Simulation summary

With DFT-PBEsol, we obtain for In impurity at the fcc Cu Σ9[1-10](111)/(-1-15) asymmetric tilt grain boundary (areal solute density 1/1.00 nm⁻²) (remark: the same calculation in r2SCAN missed its lab check) a min E_seg vs. substitutional solute in bulk Cu (E_seg < 0: segregation favored) of -0.65 eV.